First-principles data

Crystal & Symmetry & Theory & Remark & E$_f$ [eV per atom] & expt. \\
\hline
Ba1 Ge1 S2 & Pm, #6 & PET-OMAD-S (machine-learned potential) & - & -1.2 & - \\
C1 Fe2 Ga1 & C2/m, #12 & RPA@PBEsol & not the ground state; doubtful: it includes the strain energy of another functional's geometry & 0.1 & - \\
Ba5 Ca1 Mg3 Sr3 & Cmm2, #35 & SG4 & - & 0.0 & - \\
La2 P1 Pt2 Sb1 & P3m1, #156 & revTPSS & doubtful: it includes the strain energy of another functional's geometry & -1.2 & - \\
Ba1 O3 Pd1 & P6$_3$mc, #186 & GGA-PBEsol & - & -1.6 & - \\
Cs3TeH & Pm-3m & PET-OMat-S+D3(BJ) (machine-learned potential) & - & -0.7 & - \\
Mg4 S2 Se1 Te1 & R3m, #160 & vdW-DF3-opt2 & - & -1.3 & - \\
Cs2Rb2AuI2Br & Cmmm & PET-MAD-S 1.6+D3(BJ) (machine-learned potential) & - & -1.5 & - \\
B1 Bi1 Ca1 O4 & C2/m, #12 & LDA & doubtful: it includes the strain energy of another functional's geometry & -2.5 & - \\
C4 Nb2 Ta1 W1 & P3m1, #156 & AM05 & doubtful: it includes the strain energy of another functional's geometry & -0.2 & - \\
Al3 In5 Pd4 & P$\bar{4}$3m, #215 & PET-OMAD-S (machine-learned potential) & - & -0.4 & - \\
As2 La2 Ni1 & I4/mmm, #139 & LDA & - & -0.9 & - \\
Pt1 S3 Te1 V1 & P3m1, #156 & GGA-PBEsol & doubtful: it includes the strain energy of another functional's geometry & -0.6 & - \\
C1 N1 Si1 W1 & P3m1, #156 & OFR2 & - & -0.1 & - \\
Au2 C2 Fe3 Mn1 & Pm, #6 & LDA & doubtful: it includes the strain energy of another functional's geometry & 0.0 & - \\
Ag2LiSb & P63/mmc & GGA-PBEsol & - & -0.2 & - \\
Au2 Ru1 Zr1 & P4/mmm, #123 & AM05 & - & -0.4 & - \\
Al1 Li1 O6 Si2 & C222, #21 & SCAN+rVV10 & doubtful: it includes the strain energy of another functional's geometry & -3.1 & Al1 Li1 O6 Si2 (α-spodumene, C2/c): formation enthalpy = -3055 kJ/mol \\
Al2 N1 P1 & R3m, #160 & rSCAN & - & -0.8 & - \\
SrMg4Sc & F-43m & AM05 & - & 0.0 & - \\
In5AlP6 & P3m1 & HSE06 & - & -0.4 & - \\
Ta2VMoGa2 & P-4m2 & GGA-PBEsol & - & -0.2 & - \\
BaSrC2O6 & P21/m & r²SCAN & - & -2.5 & - \\
RbLiTeCl6 & P312 & PET-MAD-S 1.6 (machine-learned potential) & - & -1.4 & - \\
Ba1 La1 O6 Sc2 & Fm$\bar{3}$m, #225 & HSE06 & - & -3.1 & - \\
Bi2InTe2Se2Cl & Cm & PBEsol+D3 & - & -0.5 & - \\
Au2 Na2 Te4 Th1 & C2/m, #12 & GGA-PBEsol & - & -0.7 & - \\
Cd2 Hg2 S1 Te3 & P3m1, #156 & r²SCAN+SOC & - & -0.4 & - \\
Cl4 Li1 Mg1 Rb1 & I4mm, #107 & optB88-vdW & doubtful: it includes the strain energy of another functional's geometry & -2.0 & - \\
O4 Sb1 W1 & Pnc2, #30 & r²SCAN & - & -1.7 & - \\
Cu1 Ni1 Rh1 & P4mm, #99 & r²SCAN & - & 0.1 & - \\
Al1 Na1 Si1 & P$\bar{6}$m2, #187 & r²SCAN & - & 0.0 & - \\